First-principles data

Within DFT-PBE, Au$_{2}$BiInSc$_{2}$ [I-42d, #122] is found to have a magnetization M of 0.00 μB/atom.
Li7Rh6In3 [R-3m] was studied in DFT-r2SCAN, where its enthalpy of formation equals -0.31 eV atom⁻¹.
Within DFT-PBE, Cl$_{6}$MnTl$_{2}$V [Fm-3m, #225] is found to have a magnetization M of 0.00 μB/atom.
HfMn6Ga2Ge4 [P6/mmm] was studied in DFT-PBE, where its density ρ equals 8.46 g/cm³, its energy above the convex hull of competing phases equals 12 meV per atom, its atomisation energy per atom equals 4.08 eV atom⁻¹ and its Fermi-level density of states equals 0.50 per eV per atom.
PbICl (lead chloroiodide) [F-43m, #216] was studied in r2SCAN+rVV10, where its theoretical band gap equals 2.77 eV.
Within DFT-r2SCAN, Bi$_{2}$Li$_{3}$Y [I-42d, #122] is found to have a magnetization M of 0.00 μB/atom.
Within DFT-PBE, Ga$_{3}$Ni$_{9}$Ti$_{4}$ [Pm-3m, #221] is found to have a G of 42 GPa and a modulus of elasticity of 116 GPa.
Within AFQMC on cohesion (with the RPA's size correction), CaMgSi (calcium magnesium silicide) [Pnma, #62] is found to have an AFQMC atomization energy per atom of 3.02 eV atom⁻¹ and a fraction of the cohesive energy due to electron correlation of 41 %.